Computed values

With r2SCAN on r2SCAN+rVV10 geometries, we obtain for a Hf atom (in C12H29HfO4; bonded to 4 O, and to 2 O of the surface) of reacted Hf(OiPr)4 (turned into C12H29HfO4 (with H from the slab, on O)) on (101) surface of α-cristobalite SiO2 with a single-silanol density of 4.9 nm⁻² (coverage 0.61 per nm²) (remark: other products may be lower) a ground-state Bader charge of Hf of 2.64 e, a Bader charge of Hf with the core hole (hole charge included) of 2.79 e and a Bader electrons gained by the adsorbate upon core-hole creation (overestimates the charge transfer) of 0.21.
With r2SCAN, we obtain for a complex of an interstitial H atom and a substitutional Zr impurity at the Hf site (H_i–Zr_Hf) in monoclinic HfO2 (charge -1, atom: Hf with 1 H at 2.00 Å and 7 O at 2.05 to 2.30 Å, 2.0 Å from the defect) a ground-state Bader charge of Hf of 2.58 e and a change in Hf Bader charge relative to the perfect crystal of -0.07 e.
Calculations on a single Hf adatom on freestanding graphene with a four-atom hole (one C and its three neighbours) passivated by one H per rim atom (6 rim atoms) (where it lands) with r2SCAN+rVV10 yield a q_Bader(Hf) of 1.44 e, a Hirshfeld spin moment of Hf of 1.31 μB, a net spin magnetization of 2 μB, a nearest-neighbour Hf–H distance of 2.22 angstrom and a nearest-neighbour Hf–C distance of 2.24 angstrom.
Calculations on a Hf atom (bonded to 5 O at 1.97 to 2.29 Å and 1 F at 2.10 Å; bonded to the added F; 3.0 Å into the monoclinic HfO2(010) from the electrode's outer plane) at interstitial F (2.6 Å into the monoclinic HfO2(010) from the electrode's outer plane) in a stack of monoclinic HfO2(010) between TiN(001) electrodes with 3.7 more O per nm² with r2SCAN (remark: one small model of the interface; includes a wider rearrangement of the stack) yield a ground-state Bader charge of Hf of 2.72 e and a number of electrons gained by the core-ionized atom in bands within ~1 eV of E_F of 0.27.
Calculations on a Hf atom (in C6H18HfN3; bonded to 3 N, and to O of the surface) of the adsorbed product of the step O-H* + Hf(NMe2)4 → O-Hf(NMe2)3* + HNMe2 on TiN(111), with a full layer of O in the places of the next N, and H on one O in three (coverage 1.08 per nm²) with r2SCAN on r2SCAN+rVV10 geometries (remark: an idealized termination; the product may have lower forms; the hole is probably overscreened in this small cell) yield a Bader charge of Hf with the core hole (hole charge included) of 2.29 e and a Bader electrons gained by the adsorbate upon core-hole creation (overestimates the charge transfer) of 0.67.
Calculations on a Hf atom (bonded to 1 N at 1.96 Å and 5 O at 2.09 to 2.33 Å; 1.9 Å from the defect's centre; 3.5 Å into the amorphous HfO2 from the electrode's outer plane) at an O vacancy (2.1 Å into the amorphous HfO2 from the electrode's outer plane) in a stack of metal-insulator-metal stack of amorphous HfO2 and amorphous SiO2 with TiN(001) electrodes (oxygen excess of 1.7 nm⁻²) with r2SCAN (remark: one small model of the interface; includes a wider rearrangement of the stack; atoms move off their sites) yield a ground-state Bader charge of Hf of 2.61 e.
Calculations on a Hf atom (bonded to 4 I, and to O of the surface) of intact adsorbed HfI4 on Si(100)-(2×1), with one OH and one H on each dimer, and every OH on the same side of the row (coverage 0.85 per nm²) with r2SCAN on r2SCAN+rVV10 geometries (remark: less sure, as electrons probably drifted into a level that the hole pulls down) yield a Bader charge of Hf with the core hole (hole charge included) of 1.84 e and a Bader electrons gained by the adsorbate upon core-hole creation (overestimates the charge transfer) of 0.22.
With r2SCAN on r2SCAN+rVV10 geometries, we obtain for a Hf atom (in C6H18HfN3; bonded to 3 N, and to 2 Mo of the surface) of the adsorbed product of the step Hf(NMe2)4 → Hf(NMe2)3* + NMe2* on adsorbate-free Mo (110) facet (coverage 0.89 per nm²) (remark: the product may have lower forms) a ground-state Bader charge of Hf of 1.86 e, a Bader charge of Hf with the core hole (hole charge included) of 1.44 e and a Bader electrons gained by the adsorbate upon core-hole creation (overestimates the charge transfer) of 1.24.